Calculated properties

bare Si(001)-(2×1) surface with rebonded SB steps, reaction GeH2(g) → GeH2* (addition to dangling bonds; the Ge atom bridges the two sites) at the two atoms of the upper terrace's last dimer (bare Si and bare Si), 4.73 nm² supercell | rev-vdW-DF2//r2SCAN+rVV10 (remark: not checked against measurements; other bonds change too; the product isn't quite the equation's; the steps were kept buckled, though a level form with spins is lower in some methods) | reaction energy relative to the separated reactants: -2.58 eV
the reaction NH2* → NH* + H* on Ru(0001) precovered with 5.9 NH per nm², 1.02 nm² cell | rev-vdW-DF2 (remark: not checked against measurements; the layer rearranges into a lower form than its reference) | reaction energy with each species adsorbed separately: -0.38 eV